First-principles data

formula & space group & system & method & result \\
\hline
TiTa6W5 & Amm2, No. 38 & - & r2SCAN meta-GGA & formation energy -0.05 eV per atom \\
Mo5SiB2 & I4/mcm & (001) surface & r2SCAN meta-GGA & work function 4.49 eV \\
Sr3Al2As4 & C2/c, No. 15 & - & r2SCAN meta-GGA & lattice thermal conductivity in r2SCAN at 300 K in the best direction 1.94 W/(m K) \\
La3ZnO & Imma, No. 74 & - & phonons alone in r2SCAN, at 300 K & mean free path of electrons at 300 K in r2SCAN, with any correction for spin-orbit coupling 2.6 nm; phonon-limited resistivity at 300 K 96.78 μΩ cm \\
Bi3AsTe3S3 & Cm, No. 8 & (40-1) surface & r2SCAN+rVV10 & surface energy 0.33 J/m² \\
stannite-type Cu2CdSiTe4 & - & temperature: 300, mass of: Cd, mass: 65.4 & Boltzmann equation in r2SCAN, with Cd's mass set to 65.4 & share of the lattice thermal conductivity that is tunnelling between modes at 300 K by the Boltzmann equation in r2SCAN, with one element's mass changed 1.81 %; share of the heat-carrying phonons' scattering that is by four-phonon collisions at 300 K by the Boltzmann equation in r2SCAN, with one element's mass changed 16.7 %; free path beyond which half of the heat is carried at 300 K by the Boltzmann equation in r2SCAN, with one element's mass changed 104.1 nm; lattice thermal conductivity along a at 300 K by the Boltzmann equation in r2SCAN, with one element's mass changed 6.03 W/(m K); lattice thermal conductivity along b at 300 K by the Boltzmann equation in r2SCAN, with one element's mass changed 6.03 W/(m K); lattice thermal conductivity along c at 300 K by the Boltzmann equation in r2SCAN, with one element's mass changed 4.51 W/(m K) \\
Mn2GaGe & P21, No. 4 & (10-2) surface & r2SCAN meta-GGA & work function 4.33 eV \\
FeB2 (iron diboride) & Pnma, No. 62 & temperature: 300 & HSE06 hybrid DFT & lattice thermal conductivity along c at 300 K by the Boltzmann equation in HSE06 52.63 W/(m K) \\